First-principles data

Task: estimate the DFT-r2SCAN result for O5Ta2 (I41/amd).
Answer: electronic dielectric constant 4.87, lowest optical phonon frequency -16 cm^-1, highest principal index of refraction 2.26 and largest principal component of the Born dynamical charge on tantalum 9.75 e
When O5Ta2 (phase not stated) is measured, the electronic permittivity is 4.8.

Task: estimate the DFT-r2SCAN result for LuO6SbSr2 (Fm-3m).
Answer: electronic dielectric constant 3.74, min. optical phonon freq. (Γ point) -163 cm^-1 and highest zone-centre vibrational frequency including the LO shift 821 cm^-1

Task: estimate the DFT-r2SCAN result for rhombohedral CsF3Pb.
Answer: electronic dielectric constant 2.79, min. optical phonon freq. (Γ point) 58 cm^-1, highest zone-centre vibrational frequency including the LO shift 411 cm^-1, lowest polar phonon frequency 62 cm^-1 and static birefringence Δn(0) 0.36

Task: estimate the DFT-r2SCAN result for As2O6Pb (P-31m).
Answer: electronic dielectric constant 4.12, min. optical phonon freq. (Γ point) 82 cm^-1 and highest zone-centre vibrational frequency including the LO shift 756 cm^-1

Task: estimate the DFT-r2SCAN result for Bi2F7Rb (Cmcm).
Answer: electronic dielectric constant 2.62, min. optical phonon freq. (Γ point) 8 cm^-1, highest zone-centre vibrational frequency including the LO shift 474 cm^-1, lowest polar phonon frequency 58 cm^-1 and static birefringence Δn(0) 2.52

Q: What does DFT-r2SCAN give for K2O6SbTa (Fm-3m)?
A: The electronic dielectric constant is 4.18, the min. optical phonon freq. (Γ point) is 155 cm^-1 and the highest zone-centre vibrational frequency including the LO shift is 887 cm^-1.

Task: estimate the DFT-r2SCAN result for AlNbO4 (P2/c).
Answer: electronic dielectric constant 4.64, min. optical phonon freq. (Γ point) 156 cm^-1, highest zone-centre vibrational frequency including the LO shift 875 cm^-1 and mean infrared-active phonon frequency 282 cm^-1

Task: estimate the DFT-r2SCAN result for NiO2Sr (Cmcm).
Answer: electronic dielectric constant 4.97, min. optical phonon freq. (Γ point) -34 cm^-1 and highest zone-centre vibrational frequency including the LO shift 622 cm^-1

Task: estimate the DFT-r2SCAN result for Bi2TeF4 (R-3m).
Answer: electronic dielectric constant 8.21, lowest optical phonon frequency -84 cm^-1 and highest zone-centre vibrational frequency including the LO shift 413 cm^-1

Q: What does DFT-r2SCAN give for Ba3PtTe2 (Immm)?
A: The electronic dielectric constant is 6.42.

Q: What does DFT-r2SCAN give for AlO3Rh (P63/mmc)?
A: The electronic dielectric constant is 5.58, the min. optical phonon freq. (Γ point) is 98 cm^-1, the highest zone-centre vibrational frequency including the LO shift is 785 cm^-1 and the mean infrared-active phonon frequency is 461 cm^-1.

Q: What does DFT-r2SCAN give for Br6CuRb2Rh (I4/m)?
A: The electronic dielectric constant is 9.05.